DFT results

Calculations on cubic CoN6O12Tl3 in Fm-3, no. 202 with r²SCAN+rVV10 yield a volumetric mass density of 5.36 g/cm³, an energy relative to competing phases of 67 meV atom⁻¹ and a crystal binding energy relative to isolated atoms of 3.96 eV atom⁻¹.
Calculations on the (10-14) rhombohedral ordered Hf0.5Zr0.5N surface in R-3m, no. 166 with the study of adsorption in HSE06+D4 (starting from r²SCAN's structures) yield an adsorption energy ΔE_O calculated with HSE06+D4 of -0.93 eV.